Computed values

F_i in a-In-Ga-O (In:Ga = 2:1), site of a twofold-coordinated fluoride anion at charge -1, F–Ga and F–In distances of 1.87 and 2.24 Å respectively, Fermi energy at the conduction band edge, with respect to ½F2
functional: DD-PBE0
remark: a learned potential made the glass; not checked against measurements; one site in one model
formation energy (charge -1): -3.17 eV

unsupported (111) nanosheet comprising 2 cationic layers of orthorhombic Pca21-HfO2, c as the polar axis, uptake of 4 H2O per surface plus transfer of 1 H⁺ from the positive to the negative surface, cell area 45 Å²
functional: one-shot HSE06 on r²SCAN+rVV10 orbitals and geometries
remark: not checked against measurements
surface energy (mean of both faces, relative to the crystal and free H2O at 0 K): -0.18 J/m²
energy relative to the bulk monoclinic (P21/c) phase and free H2O at 0 K: -52.5 meV per cation
energy of the crystal that it was cut from relative to the bulk monoclinic (P21/c) phase: 71.9 meV per cation
energy change from the bare film (per cell, taking up H2O, negative if favorable): -7.887 eV

gaseous Mo(N(CH3)2)4
functional: ωB97M-V//PBE0-D3(BJ)
ground-state spin multiplicity: 1

Ga-doped layered hexagonal AlN (8.33% of cation sites, layers held flat), stress-free, Al44Ga4N48 SQS supercell, one configuration
functional: DFT-LDA
remark: not checked against measurements
energy relative to the wurtzite phase: 220.7 meV per formula unit

CH2OH* → CH2* + OH* on Ru(0001)
functional: rev-vdW-DF2
C-O distance in the transition state (breaking bond): 2.08 Å
magnitude of the transition state's imaginary frequency (rigid slab): 358 cm-1
net Bader charge on the adsorbate in the transition state: -0.57 e
zero-point correction to the forward barrier: -0.12 eV

corundum (aluminum oxide), aluminum-site iridium, direction-averaged value for charge-neutral defects
functional: PBEsol (partly with r²SCAN force constants) + T-matrix and Boltzmann transport
remark: the same calculation in r2SCAN missed its lab check
threshold defect concentration (lowering the lattice thermal conductivity at 300 K by 10%): 1.4e+19 cm⁻³
threshold defect concentration (lowering the lattice thermal conductivity at 300 K by 50%): 2.5e+20 cm⁻³

hydroxylated rutile SnO2(110), with 4.7 terminal OH and 4.7 bridging OH per nm², surface O atom (bonded to Sn, and to Si of the adsorbate; accepting an H bond from O; level with the adsorbate-free surface's top heavy atom) beside the adsorbed product of the step O-H* + SiMe3(NMe2) → O-SiMe3* + HNMe2, at a coverage of 0.78/nm²
functional: r²SCAN ΔSCF on r²SCAN+rVV10 geometries
remark: its lab check passed, but had no case like this; the product may have lower forms
core-level O 1s binding energy (from the vacuum level of the adsorbate-free surface, calibrated to one measured line): 535.73 eV
core-level O 1s binding-energy shift (relative to the substrate's own line): -0.27 eV
initial-state part of the O 1s shift (relative to the substrate's own line): -0.91 eV
final-state (screening) part of the O 1s shift (relative to the substrate's own line): 0.64 eV

amorphous InZnO_x (In/Zn = 1/1), O atom (bonded to 2 In and 2 Zn; 2.84 Å from the defect) at an O vacancy (charge +2; the missing O was bonded to 3 In and 1 Zn; nearest metals Zn at 2.1 Å, In at 2.2 Å, In at 2.5 Å, In at 2.7 Å and Zn at 3.4 Å)
functional: LAK on r²SCAN geometries
remark: such values missed their lab check; a learned potential made the glass; the sign means little, as η is near 1
quadrupole coupling C_Q of ¹⁷O: -1.54 MHz

gaseous c-Si5H10, name: cyclopentasilane
functional: r²SCAN-D4//ωB97X-D3(BJ)
adiabatic ionization energy: 8.63 eV

dimerized Si(100)-(2×1) surface saturated with one H atom per dimer atom, reaction SnCl4 → SnCl3* + Cl* (opening one of the surface's Si-Si bonds), in-plane cell area 1.18 nm², pressure of the gas 10 Pa
functional: transition-state theory on HSE06-D3(BJ)//r²SCAN+rVV10
remark: r2SCAN+rVV10 missed its lab check on sticking probabilities; other bonds change too; with estimated vibrations
log10 of the rate constant of the reaction from the adsorbed state in s⁻¹ (250 °C): 0.1

the gas-phase ligand exchange Pt(CH3)2(cod) + Si2H6 → PtH(CH3)(cod) + CH3SiH2SiH3, cod: 1,5-cyclooctadiene
functional: ωB97M-V//ωB97X-D3(BJ)
Eckart tunneling factor at the highest transition state (100 °C): 1
Eckart tunneling factor at the highest transition state (200 °C): 1
Eckart tunneling factor at the highest transition state (300 °C): 1
Eckart tunneling factor at the highest transition state (400 °C): 1

Si22C22O33H66 supercell representing low-k OSG (SiCOH) with one terminal methyl per Si, one H2O molecule, diffusion bottleneck in a single cell, its center 1.71 Å from the closest atom of the guest-free glass, closest contact d(H–O) = 1.87 Å
functional: r²SCAN on r²SCAN+rVV10 geometries
remark: not checked against measurements; the glass is a bond-switching model; a lower path may be missing
barrier to permeation (highest point of the easiest path through the glass, relative to the free gas): 0.03 eV
barrier to diffusion (highest point of the easiest path through the glass, relative to the lowest site): 0.42 eV

H interstitial in amorphous In-Ga-Zn-O (In:Ga:Zn = 5:1:6), E_F at CBM, ½H2 as reference state, 162-atom structure no. 2
functional: HSE06 hybrid DFT
remark: a learned potential made the glass; not checked against measurements; includes a lasting rearrangement of the glass
formation energy at the most stable site (charge -1, as a hydroxyl beside two trapped electrons): 0.13 eV

GaN (wurtzite), Li content 12.5% and Ta content 12.5% of cation sites, zero stress, one Ga36Li6Ta6N48 special quasirandom structure (SQS), single-domain
functional: HSE06 hybrid DFT
remark: the same calculation in r2SCAN+rVV10 missed its lab check
piezoelectric constant d31: -1.1 pm/V
piezoelectric constant d15: -2.2 pm/V

gallium nitride, gallium-site lithium, charge 0, spin 1, about Cs symmetry, nucleus: Li with 4 N at 1.91 to 2.33 Å, part of the defect, 2.25 Å from the atom with the most spin
functional: HSE06 hybrid DFT
net p spin on the atom (in its PAW sphere): 0.006 electrons

gas-phase dissociative ionization e⁻ + BMe2(PH3) → BMe2⁺ + PH3 + 2 e⁻
functional: CCSD(T)//ωB97X-D3(BJ)
remark: not checked against measurements
thermochemical threshold energy at 0 K: 6.95 eV